Calculated properties

formula; system; functional; remark; thermodynamic charge-state transition energy (0/-1) measured from the valence band top of 4H-SiC [eV]
near-interfacial interstitial H in a stack of nitrided SiO₂ on the polar faces of 4H-SiC; 4.7 Å into the 4H-SiC from interface 2, the C face, (000-1), of 4H-SiC against nitrided SiO2, bonded to 1 C at charge +1, bonded to 4 Si at charge -1; r2SCAN meta-GGA; "one site in one model; a metastable level in HSE06; its depth differs with its charge; the same calculation in HSE06 missed its lab check"; 0.91